First-principles data

- R-3 Y6WO12(01-12)/R-3m AgInO2(01-12) heterojunction: r2SCAN+rVV10 with HSE06 band edges valence offset (film less substrate) -1.01 eV, conduction offset (film less substrate) 1.79 eV